Calculated properties

Re2C (space group R3m, #160) by DFT-r2SCAN => magnetic moment 0.00 μB per atom
VOF2 (vanadium(IV) oxyfluoride) (space group I4cm, #108) by PBE0 => magnetic moment 0.00 μB per atom
HP-bismuth sesquioxide by r2SCAN+rVV10 => magnetic moment 0.00 μB per atom
LaCuOTe (lanthanum copper oxytelluride) (space group P4/nmm, #129) by DFT-r2SCAN => magnetic moment 0.00 μB per atom
K2SO3 (dipotassium sulfite) (space group P-3m1, #164) by r2SCAN+rVV10 => magnetic moment 0.00 μB per atom
PtBaAs (space group P2_13, #198) by r2SCAN+rVV10 => magnetic moment 0.00 μB per atom
Cu3SrSi2 (space group C2/m, #12) by DFT-r2SCAN => magnetic moment 0.00 μB per atom
LaCaC (space group R3m, #160) by DFT-r2SCAN => magnetic moment 0.00 μB per atom
NaAuO2 (sodium aurate) (space group Cmcm, #63) by DFT-r2SCAN => magnetic moment 0.00 μB per atom
Ba3In2O5Te (space group P4/mmm) by DFT-r2SCAN => magnetic moment 0.00 μB per atom
SnIr2Sb (space group P-6m2, #187) by r2SCAN+rVV10 => magnetic moment 0.00 μB per atom
InGeO3 (space group P-31m, #162) by r2SCAN+rVV10 => magnetic moment 0.00 μB per atom